First-principles data

1. intermetallic TiPt<sub>3</sub>Cu<sub>2</sub> (Cmmm): PBEsol average DOS within approximately ±0.2 eV of the Fermi level 0.385 states/eV per atom, arithmetic mean of the Voigt and Reuss shear moduli 94.33 GPa, VRH-averaged elastic modulus E 249.0 GPa, Poisson's ratio (Voigt–Reuss–Hill average) 0.320, longitudinal sound velocity v<sub>l</sub> (polycrystalline) 4.822 km/s, polycrystalline shear wave velocity 2.482 km/s
2. PtNi4 (I4/m), +2.4% biaxial strain in the (001) plane, other dimensions held: PBEsol average DOS within approximately ±0.2 eV of the Fermi level 1.601 states/eV per atom, spin polarisation near the Fermi level -75.11 %, largest single-site spin moment (m<sub>max</sub>) 0.659 μ_B, E<sub>MAE</sub> (easy axis > 0) -0.307 meV atom⁻¹, magnetocrystalline anisotropy constant K (K > 0 for an easy axis) -4.123 MJ/m³, m<sub>L</sub> (most magnetic element) 0.030 μ_B
3. Pd8SeS (P-4), -0.8% uniaxial strain along [100]: r²SCAN average DOS within approximately ±0.2 eV of the Fermi level 0.479 states/eV per atom, E(ε) − E(0) 0.385 meV atom⁻¹, uniaxial stress (tension positive) -1.003 GPa
4. ferrous sulfide (P-6m2): r²SCAN (remark: not the ground state) average DOS within approximately ±0.2 eV of the Fermi level 0.416 states/eV per atom, average electron speed at the Fermi level 2.536 10⁵ m/s, spin polarisation near the Fermi level -13.44 %, largest single-site spin moment (m<sub>max</sub>) 3.502 μ_B; vs experiment: FeS (hexagonal): ordered moment = 4 μB (for Fe, neutron diffraction)
5. As<sub>3</sub>Te<sub>2</sub>S<sub>2</sub> (C2/m): PBEsol average DOS within approximately ±0.2 eV of the Fermi level 0.379 states/eV per atom
6. intermetallic WTi<sub>4</sub> (C2/m): GAM average DOS within approximately ±0.2 eV of the Fermi level 1.456 states/eV per atom
7. intermetallic ZrPd<sub>2</sub>Cu (I4/mmm), -4.5% biaxial strain in the (110) plane: MS2 average DOS within approximately ±0.2 eV of the Fermi level 0.407 states/eV per atom, average electron speed at the Fermi level 4.834 10⁵ m/s
8. intermetallic BaCuZn<sub>2</sub> (Cmcm), +1.5% uniaxial strain along [100]: TM average DOS within approximately ±0.2 eV of the Fermi level 0.529 states/eV per atom